First-principles data

We ran r2SCAN+rVV10 on RbNb6Se8 (space group P-3) and found that its calculated bandgap is 0.0 eV.

We ran DFT (r2SCAN) on CrSi35C36 (space group P3m1) and found that its K0 is 226 GPa.

We ran hybrid DFT (HSE06) on SrSb2 (space group P21/m) and found that its calculated bandgap is 0.0 eV.

When the (001) surface of Zn16Ti7GeO32 (space group C2/m) is calculated with DFT (r2SCAN), the surface formation energy is 1.2 J m⁻².

When the (100) Mn5GeSi2 surface (space group Amm2) is calculated with r2SCAN+rVV10, the surface formation energy is 1.8 J m⁻².

When the Gd-Ga compound GdGa4 (space group Imma) is calculated with DFT (r2SCAN), the average vacancy-set energy is 0.58 eV.

When Ba3CdTa2O9 (barium cadmium tantalum oxide) (space group P-3m1) is calculated with hybrid DFT (HSE06), the calculated bandgap is 5.1 eV.

When the Sc-Os compound Sc11Os4 (space group Fm-3m) is calculated with DFT (r2SCAN), the total magnetic moment per atom is 0.0 μ_B/atom.

We ran DFT (r2SCAN) on the (10-10) facet of V3GaC2 (vanadium gallium carbide) (space group P63/mmc) and found that its surface formation energy is 2.0 J m⁻².

When the (100) AsTeSe4 surface (space group C2/m) is calculated with r2SCAN+rVV10, the work function φ is 5.5 eV.

When Ba2ZnWO6 (space group Fm-3m) is calculated with DFT (r2SCAN), the ΔHf is -2.7 eV atom⁻¹.

When HgMgSi2P4 (space group I-4) is calculated with the study of doping limits (r2SCAN, against HSE06's band edges), the n-type doping limit (E_CBM − EF) is 0.20 eV, the VBM-referenced Fermi energy at the hole-doping limit is 0.54 eV and the lower of the n-type and p-type doping limits is 0.20 eV.

We ran the study of adsorption in HSE06+D4 (starting from r2SCAN's structures) on the (012) facet of Ta2NiAs (tantalum nickel arsenide) (space group P21/m) and found that its hydrogen adsorption energy E_ads at the HSE06-D4 level is -1.191 eV.

We ran r2SCAN+rVV10 on YBi15O24 (space group Pm) and found that its calculated bandgap is 1.8 eV.

When CsFeAs (cesium iron arsenide) (space group P4/nmm) is calculated with r2SCAN+rVV10, the maximum local magnetic moment is 2.99 μ_B, the μ_0M_s is 0.00 T and the ferromagnetic stabilization energy relative to the lowest competing magnetic order is -331.1 meV per magnetic atom.

We ran r2SCAN+rVV10 on KMgP (potassium magnesium phosphide) (space group P4/nmm) and found that its total magnetic moment per atom is 0.0 μ_B/atom.

We ran r2SCAN+rVV10 on the Pr-Au-Ga compound PrAuGa3 (space group I4mm) and found that its average volume per atom is 20 Å³ per atom.

When Cd5OS4 (space group I-4m2) is calculated with hybrid DFT (HSE06), the total magnetic moment per atom is 0.0 μ_B/atom.

When the (021) facet of MgRhO3 (magnesium rhodium oxide) (space group P21/m) is calculated with DFT (r2SCAN), the E_ads(H) from r2SCAN is -1.91 eV, the CH3 adsorption energy (r2SCAN) is -0.76 eV and the atomic hydrogen adsorption energy minus CH3 adsorption energy from the r²SCAN meta-GGA is -1.15 eV.

We ran DFT (r2SCAN) on Tl2F3 (thallium fluoride) (space group C2/m) and found that its ρ is 7.80 g/cm3, its energy relative to the most stable decomposition products is 59 meV per atom and its cohesive energy is 3.28 eV atom⁻¹.

When Sr2CaTi3O9 (space group P4/mmm) is calculated with DD-RSH-CAM with spin-orbit coupling, the calculated bandgap is 4.3 eV.

When MgP2 (magnesium phosphide) (space group P43212) is calculated with the study of doping limits (r2SCAN, against HSE06's band edges), the VBM-referenced Fermi energy at the hole-doping limit is 0.04 eV and the n-type doping limit (E_CBM − EF) is -0.264 eV.

When Ra3Se2O9 (space group P63/mmc) is calculated with G0W0@r2SCAN (with r2SCAN's spin-orbit coupling added), the calculated lowest direct energy gap at the G0W0 level including spin–orbit interaction is 4.57 eV and the calculated G₀W₀+SOC gap difference Eg(direct) − Eg(fundamental) is 0.00 eV.

When Li2ReBr6 (lithium rhenium bromide) (space group R-3) is calculated with r2SCAN+rVV10, the total magnetic moment per atom is 0.0 μ_B/atom.